borophosphosilicate glass (Si28B6P4O75, B:P:Si = 3:2:14), reaction P-O + H2S → P-SH + H-O of one molecule with one P-O bond, single representative site, bond length 1.56 Å, bond angle 134° at the leaving O, nearest neighbors 4 O for the attacked P and 1 P and 1 Si for the leaving O
functional: PBE0-D3(BJ) on r2SCAN+rVV10 geometries
remark: not checked against measurements; the glass is a bond-switching model
E(pre-reaction complex) − E(empty glass) − E(free molecule): 0.55 eV

a-Si:H with 10 at.% H (H12Si108 model), reaction Si-H + CH3OH → Si-OCH3 + H2 of one molecule with one Si-H bond, one bond chosen as typical (1.49 Å), attacked Si coordinated by 1 H and 3 Si, leaving H by 1 Si
functional: PBE0-D3(BJ) on r2SCAN+rVV10 geometries
remark: not checked against measurements; a learned potential made the glass; some cells of the glass have a lower form
E(pre-reaction complex) − E(empty glass) − E(free molecule): -0.56 eV

Ga2O3 in the amorphous state, reaction Ga-O + NH3 → Ga-NH2 + H-O of one molecule with one Ga-O bond, bond selected as typical, Ga–O distance 2.01 Å, first shell of 6 O for the attacked Ga and 3 Ga for the leaving O, Ga–O–Ga angles involving the bond 112°, 136°
functional: PBE0-D3(BJ) on r2SCAN+rVV10 geometries
remark: not checked against measurements; a learned potential made the glass; other bonds change too; the search is unsure in glasses with a metal; includes a lasting rearrangement of the glass
E(pre-reaction complex) − E(empty glass) − E(free molecule): 1.04 eV

LaAlO3 in the amorphous state, reaction Al-O + H2O → Al-OH + H-O of one molecule with one Al-O bond, one scissile bond (1.71 Å, chosen for a low TS), attacked Al center bound to 4 O, leaving-group O to 1 Al and 2 La at 128° and 130° to the scissile bond
functional: r2SCAN+rVV10
remark: not checked against measurements; a learned potential made the glass; other bonds change too; the search is unsure in glasses with a metal; includes a lasting rearrangement of the glass
E(pre-reaction complex) − E(empty glass) − E(free molecule): -0.28 eV

ordinary-density a-SiO2 constructed with a bond-switching algorithm, reaction Si-O + HCl → Si-Cl + H-O of one molecule with one Si-O bond, single typical site: bond length 1.62 Å, Si under attack with 4 O neighbors, departing O with 2 Si neighbors and a bond angle of 156°
functional: r2SCAN+rVV10
remark: not checked against measurements; the glass is a bond-switching model
E(pre-reaction complex) − E(empty glass) − E(free molecule): -0.41 eV

amorphous HfSiO4, reaction Si-O + HCl → Si-Cl + H-O of one molecule with one Si-O bond, at one 1.65 Å bond picked as typical, with the attacked Si bonded to 4 O, and the leaving O to 1 Si and 2 Hf at angles of 125° and 137° to the bond
functional: r2SCAN+rVV10
remark: not checked against measurements; a learned potential made the glass; the search is unsure in glasses with a metal
E(pre-reaction complex) − E(empty glass) − E(free molecule): 0.98 eV

TiSi2O6 in the amorphous state, reaction Si-O + NH3 → Si-NH2 + H-O of one molecule with one Si-O bond, breaking one 1.61 Å bond picked to give a low-energy product, where the target Si has 4 bonds to O and the outgoing O has 1 to Si and 1 to Ti, meeting at 159°
functional: r2SCAN+rVV10
remark: not checked against measurements; a learned potential made the glass; other bonds change too; the search is unsure in glasses with a metal; includes a lasting rearrangement of the glass
E(pre-reaction complex) − E(empty glass) − E(free molecule): -0.66 eV

Hf2Si2O5N2 in the amorphous state, reaction Hf-O + NH3 → Hf-NH2 + H-O of one molecule with one Hf-O bond, for cleavage of one typical 2.33 Å bond between the attacked Hf center with 5 O and 2 N ligands and a leaving O shared by 1 Si and 2 Hf at 87 and 108 degrees to that bond
functional: r2SCAN+rVV10
remark: not checked against measurements; a learned potential made the glass; other bonds change too; the search is unsure in glasses with a metal
E(pre-reaction complex) − E(empty glass) − E(free molecule): 0.13 eV

amorphous SiOCN containing 11 atomic percent hydrogen (modeled as Si40O40N18C10H14), reaction Si-O + HBr → Si-Br + H-O of one molecule with one Si-O bond, for one 1.63 Å Si–O bond chosen for its low-energy transition state, attacked Si coordinated by 4 O, leaving O by 2 Si, Si–O–Si angle 144°
functional: PBE0-D3(BJ) on r2SCAN+rVV10 geometries
remark: not checked against measurements; the glass is a bond-switching model
E(pre-reaction complex) − E(empty glass) − E(free molecule): -0.65 eV

GeSe in the amorphous state, reaction Ge-Se + NH3 → Ge-NH2 + H-Se of one molecule with one Ge-Se bond, single typical bond, r = 2.4 Å, nearest neighbors 2 Se + 2 Ge for the attacked Ge and 2 Ge for the leaving Se, θ(Ge–Se–Ge) = 96°
functional: r2SCAN+rVV10
remark: not checked against measurements; a learned potential made the glass; other bonds change too
E(pre-reaction complex) − E(empty glass) − E(free molecule): -0.15 eV

amorphous SrTiO3, reaction Sr-O + H2 → Sr-H + H-O of one molecule with one Sr-O bond, at one 2.59 Å bond picked as typical, with the attacked Sr bonded to 7 O, and the leaving O to 1 Ti and 3 Sr at angles of 89°, 97° and 110° to the bond
functional: r2SCAN on r2SCAN+rVV10 geometries
remark: not checked against measurements; a learned potential made the glass; other bonds change too; the search is unsure in glasses with a metal
E(pre-reaction complex) − E(empty glass) − E(free molecule): 0.58 eV

Ta3N5 in the amorphous state, reaction Ta-N + NH3 → Ta-NH2 + H-N of one molecule with one Ta-N bond, at one representative 2.04 Å Ta–N bond, attacked Ta coordinated by 6 N, leaving N by 4 Ta at 99°, 112° and 127° to that bond
functional: r2SCAN on r2SCAN+rVV10 geometries
remark: not checked against measurements; a learned potential made the glass; other bonds change too; the search is unsure in glasses with a metal
E(pre-reaction complex) − E(empty glass) − E(free molecule): -0.22 eV

hydrogenated amorphous silicon carbonitride (SiCN:H) with 21% H (modelled as Si46N32C26H28), reaction Si-N + HCl → Si-Cl + H-N of one molecule with one Si-N bond, at one 1.73 Å bond picked as typical, with the attacked Si bonded to 2 N and 2 C, and the leaving N to 3 Si at angles of 121° and 122° to the bond
functional: PBE0-D3(BJ) on r2SCAN+rVV10 geometries
remark: not checked against measurements; the glass is a bond-switching model; this glass's gap and easiest reactions may be those of defects
E(pre-reaction complex) − E(empty glass) − E(free molecule): 0.81 eV

GeO2 in the amorphous state, reaction Ge-O + CH3OH → Ge-OCH3 + H-O of one molecule with one Ge-O bond, single typical site: bond length 1.76 Å, Ge under attack with 4 O neighbors, departing O with 2 Ge neighbors and a bond angle of 126°
functional: r2SCAN on r2SCAN+rVV10 geometries
remark: not checked against measurements; a learned potential made the glass
E(pre-reaction complex) − E(empty glass) − E(free molecule): -0.32 eV

ZrSiO4 in the amorphous state, reaction Si-O + NH3 → Si-NH2 + H-O of one molecule with one Si-O bond, one scissile bond (1.67 Å, chosen for a low TS), attacked Si center bound to 4 O, leaving-group O to 1 Si and 2 Zr at 98° and 105° to the scissile bond
functional: rev-vdW-DF2 on r2SCAN+rVV10 geometries
remark: not checked against measurements; a learned potential made the glass; other bonds change too; the search is unsure in glasses with a metal
E(pre-reaction complex) − E(empty glass) − E(free molecule): -1.08 eV

hydrogenated amorphous silicon-carbon alloy (a-SiC:H) with 42 at.% H (model composition Si40C44H60), reaction Si-C + H2S → Si-SH + H-C of one molecule with one Si-C bond, one scissile bond of 1.9 Å picked for a low-energy TS, attacked Si centre bearing 4 C, departing C bearing 4 Si at 86°, 121° and 122° to the scissile bond
functional: PBE0-D3(BJ) on r2SCAN+rVV10 geometries
remark: not checked against measurements; the glass is a bond-switching model
E(pre-reaction complex) − E(empty glass) − E(free molecule): 0.16 eV

As2Se3 in the amorphous state, reaction As-Se + H2 → As-H + H-Se of one molecule with one As-Se bond, at one 2.46 Å bond picked as typical, with the attacked As bonded to 3 Se, and the leaving Se to 1 Se and 1 As at an angle of 108° to the bond
functional: PBE0-D3(BJ) on r2SCAN+rVV10 geometries
remark: not checked against measurements; a learned potential made the glass
E(pre-reaction complex) − E(empty glass) − E(free molecule): 0.38 eV

Zr2Al2O7 in the amorphous state, reaction Al-O + H2 → Al-H + H-O of one molecule with one Al-O bond, at a representative 2.08 Å Al–O bond, attacked Al coordinated by 5 O, leaving O by 2 Al and 2 Zr at 91°, 94° and 109° to the bond
functional: r2SCAN on r2SCAN+rVV10 geometries
remark: not checked against measurements; a learned potential made the glass; the search is unsure in glasses with a metal
E(pre-reaction complex) − E(empty glass) − E(free molecule): 1.10 eV

La2Si2O7 in the amorphous state, reaction Si-O + NH3 → Si-NH2 + H-O of one molecule with one Si-O bond, one scissile bond (1.62 Å, chosen for a low TS), attacked Si center bound to 4 O, leaving-group O to 1 Si and 2 La at 85° and 125° to the scissile bond
functional: r2SCAN on r2SCAN+rVV10 geometries
remark: not checked against measurements; a learned potential made the glass; other bonds change too; the search is unsure in glasses with a metal
E(pre-reaction complex) − E(empty glass) − E(free molecule): -0.84 eV

porous carbon-doped oxide (SiCOH) with a methyl-to-silicon ratio of 2:3 (Si27C18O45H54 supercell), reaction Si-O + H2S → Si-SH + H-O of one molecule with one Si-O bond, for one reaction site picked to give a low-energy product, where O joining 2 Si at 151° is displaced from Si bonded to 3 O and 1 C, breaking a 1.63 Å bond
functional: r2SCAN+rVV10
remark: not checked against measurements; the glass is a bond-switching model
E(pre-reaction complex) − E(empty glass) − E(free molecule): -0.40 eV